DFT results

Within r2SCAN+rVV10, C₆HCl₆N (Pbcm, no. 57) is found to have a quadrupole coupling size (N) of 4.64 MHz and a highest NQR line (N) of 3.51 MHz. Within r2SCAN, MnNi₆Pt₁₂ intermetallic (R-3, no. 148) is found to have a quadrupole coupling size (Ni) of 10.4 MHz and a highest NQR line (Ni) of 5.40 MHz. Within r2SCAN+rVV10, barium magnesium cadmium bromide (BaMgCdBr₆) (P-31c, no. 163) is found to have a quadrupole coupling size (Br) of 106 MHz and a highest NQR line (Br) of 54.0 MHz. Within r2SCAN, Ca2Ni4Sn3Ge (P-4m2) is found to have a quadrupole coupling size (Ge) of 33.8 MHz and a highest NQR line (Ge) of 5.63 MHz. lanthanum nickel palladium germanide (La₂NiPd₃Ge₄) (P-4m2, no. 115) was studied in r2SCAN, where its quadrupole coupling size (Ni) equals 0.325 MHz and its highest NQR line (Ni) equals 0.162 MHz. K₃MoO(SH)S₃ (Pmn2₁, no. 31) was studied in r2SCAN+rVV10, where its quadrupole coupling size (O) equals 0.363 MHz, its highest NQR line (O) equals 0.101 MHz, its field gradient Vzz (H) equals 2.20 ×10²¹ V/m², its field gradient's asymmetry (H) equals 0.00, its quadrupole coupling size (H) equals 0.152 MHz and its highest NQR line (H) equals 0.114 MHz. Within r2SCAN+rVV10, cesium potassium thallium antimonide (CsKTlSb) (Amm2, no. 38) is found to have a quadrupole coupling size (Sb) of 102 MHz and a highest NQR line (Sb) of 30.6 MHz. Within r2SCAN, Sc₃Pd₄Ge₂Si₂ (Immm, no. 71) is found to have a quadrupole coupling size (Ge) of 47.7 MHz, a highest NQR line (Ge) of 7.94 MHz, a field gradient Vzz (Si) of 2.31 ×10²¹ V/m² and a field gradient's asymmetry (Si) of 0.58. C6H12K2MnN8O16 (P-1) was studied in r2SCAN+U+rVV10, where its quadrupole coupling size (Mn) equals 37.9 MHz and its highest NQR line (Mn) equals 11.2 MHz. K₃Na₃GeI₈ (R-3m, no. 166) was studied in r2SCAN+rVV10, where its quadrupole coupling size (Na) equals 0.365 MHz, its highest NQR line (Na) equals 0.189 MHz, its field gradient Vzz (Ge) equals 0.181 ×10²¹ V/m², its field gradient's asymmetry (Ge) equals 0.00, its quadrupole coupling size (Ge) equals 0.857 MHz and its highest NQR line (Ge) equals 0.143 MHz. Within r2SCAN+U, Sr2SmCu2GaO7 (Ima2) is found to have a quadrupole coupling size (Cu) of 56.5 MHz, a highest NQR line (Cu) of 28.3 MHz, a field gradient Vzz (Ga) of -9.21 ×10²¹ V/m², a field gradient's asymmetry (Ga) of 0.16, a quadrupole coupling size (Ga) of 38.1 MHz and a highest NQR line (Ga) of 19.1 MHz. Within r2SCAN, BaPd₂InSn intermetallic (P4/nmm, no. 129) is found to have a quadrupole coupling size (In) of 83.6 MHz, a highest NQR line (In) of 13.9 MHz, a field gradient Vzz (Sn) of -11.2 ×10²¹ V/m² and a field gradient's asymmetry (Sn) of 0.00. lanthanum iridium indium germanide (La₃IrIn₃Ge₂) (P-62m, no. 189) was studied in r2SCAN, where its quadrupole coupling size (In) equals 306 MHz, its highest NQR line (In) equals 50.7 MHz, its field gradient Vzz (Ge) equals -13.1 ×10²¹ V/m², its field gradient's asymmetry (Ge) equals 0.00, its quadrupole coupling size (Ge) equals 62.1 MHz and its highest NQR line (Ge) equals 10.3 MHz. RbAg₂ICl₆ (P1, no. 1) was studied in r2SCAN+rVV10, where its quadrupole coupling size (I) equals 2800 MHz and its highest NQR line (I) equals 840 MHz. zinc molybdate (C2/c, no. 15) was studied in r2SCAN+rVV10, where its quadrupole coupling size (Mo) equals 6.58 MHz and its highest NQR line (Mo) equals 1.83 MHz. Within r2SCAN, Ca3Cu4Ga4 (I-43m) is found to have a quadrupole coupling size (Cu) of 7.73 MHz, a highest NQR line (Cu) of 3.87 MHz, a field gradient Vzz (Ga) of -9.61 ×10²¹ V/m², a field gradient's asymmetry (Ga) of 0.00, a quadrupole coupling size (Ga) of 39.7 MHz and a highest NQR line (Ga) of 19.9 MHz. La₂Ga intermetallic (Immm, no. 71) was studied in r2SCAN, where its quadrupole coupling size (Ga) equals 22.3 MHz and its highest NQR line (Ga) equals 12.0 MHz. Dy5Ni2Sb (I4/mcm) was studied in r2SCAN, where its quadrupole coupling size (Sb) equals 3.88 MHz and its highest NQR line (Sb) equals 1.17 MHz. Within r2SCAN, strontium palladium ruthenium oxide (SrPdRuO₆) (P312, no. 149) is found to have a quadrupole coupling size (Ru) of 70.4 MHz, a highest NQR line (Ru) of 19.4 MHz, a field gradient Vzz (O) of -8.20 ×10²¹ V/m², a field gradient's asymmetry (O) of 0.81, a quadrupole coupling size (O) of 5.08 MHz and a highest NQR line (O) of 1.39 MHz. MgCoAl₃ intermetallic (Pnma, no. 62) was studied in r2SCAN, where its quadrupole coupling size (Co) equals 17.6 MHz and its highest NQR line (Co) equals 3.41 MHz. CsCuCl2F (I4/mmm) was studied in r2SCAN+U+rVV10, where its quadrupole coupling size (Cl) equals 35.2 MHz, its highest NQR line (Cl) equals 17.7 MHz, its field gradient Vzz (F) equals 13.0 ×10²¹ V/m² and its field gradient's asymmetry (F) equals 0.00. YRu2Ge2B (P4/mmm) was studied in r2SCAN, where its quadrupole coupling size (B) equals 1.45 MHz and its highest NQR line (B) equals 0.724 MHz. Within r2SCAN, lithium scandium sulfide (LiScS₂) (R-3m, no. 166) is found to have a quadrupole coupling size (Sc) of 0.250 MHz, a highest NQR line (Sc) of 0.054 MHz, a field gradient Vzz (S) of -0.27 ×10²¹ V/m², a field gradient's asymmetry (S) of 0.00, a quadrupole coupling size (S) of 0.456 MHz and a highest NQR line (S) of 0.228 MHz. Within r2SCAN+rVV10, actinium bismuth scandium sulfide (Ac₂BiScS₆) (P2₁/c, no. 14) is found to have a quadrupole coupling size (Sc) of 8.03 MHz, a highest NQR line (Sc) of 1.70 MHz, a field gradient Vzz (Ac) of -19.6 ×10²¹ V/m² and a field gradient's asymmetry (Ac) of 0.31. C₂₂H₃₈N₂O₆S₂ (P-1, no. 2) was studied in r2SCAN+rVV10, where its quadrupole coupling size (S) equals 1.28 MHz and its highest NQR line (S) equals 0.689 MHz. Within r2SCAN+U+rVV10, cesium manganese chloride (CsMn₄Cl₉) (I4₁/a, no. 88) is found to have a quadrupole coupling size (Mn) of 10.1 MHz and a highest NQR line (Mn) of 2.77 MHz. calcium nickel rhodium boride (CaNiRh₂B) (P4/mmm, no. 123) was studied in r2SCAN, where its quadrupole coupling size (B) equals 0.181 MHz and its highest NQR line (B) equals 0.091 MHz. Within r2SCAN, LaMoN3 (P21/m) is found to have a quadrupole coupling size (Mo) of 4.09 MHz and a highest NQR line (Mo) of 1.22 MHz. Within r2SCAN+rVV10, barium calcium manganese selenide (BaCa₂MnSe₄) (Cmcm, no. 63) is found to have a quadrupole coupling size (Ca) of 0.939 MHz, a highest NQR line (Ca) of 0.199 MHz, a field gradient Vzz (Mn) of -0.79 ×10²¹ V/m², a field gradient's asymmetry (Mn) of 0.54, a quadrupole coupling size (Mn) of 6.28 MHz and a highest NQR line (Mn) of 1.79 MHz. Within r2SCAN, calcium scandium bismuth oxide (Ca₂Sc₄Bi₃O₂) (I4/mmm, no. 139) is found to have a quadrupole coupling size (Sc) of 20.0 MHz, a highest NQR line (Sc) of 3.83 MHz, a field gradient Vzz (O) of -0.64 ×10²¹ V/m², a field gradient's asymmetry (O) of 0.00, a quadrupole coupling size (O) of 0.398 MHz and a highest NQR line (O) of 0.119 MHz. TiNbAu (P21/m) was studied in r2SCAN, where its quadrupole coupling size (Nb) equals 57.3 MHz and its highest NQR line (Nb) equals 9.50 MHz. Within r2SCAN, calcium copper germanide (CaCu₉Ge₄) (I4/mcm, no. 140) is found to have a quadrupole coupling size (Ge) of 29.3 MHz and a highest NQR line (Ge) of 4.55 MHz.